clean (-111) face of ZrO2 in the monoclinic phase, surface Zr atom (bonded to 6 O, and to S of the adsorbate; 1.3 Å below the adsorbate-free surface's top heavy atom) beside reacted H2S (split into SH (on Zr) and H (on O)), surface coverage 0.75 nm⁻²
functional: r²SCAN on r²SCAN+rVV10 geometries
remark: other products may be lower
Bader charge of Zr (ground state): 2.59 e
Bader charge of Zr (with the core hole, counting its charge): 2.58 e